compound, symmetry, functional, result
Na2Mn2(C2O4)(SO3)2·2H2O, C2/c, r2SCAN+U+rVV10, "Pugh's ductility index (B/G) 3.14; v_l 5.40 km/s; transverse acoustic velocity 2.56 km/s; Debye velocity 2.88 km/s; θ_D 379 K; κ_ph,min 1.1 W m-1 K-1"
cubic TaMnFeCo, F-43m, DFT-r2SCAN, total magnetic moment per atom 1.3 Bohr magnetons per atom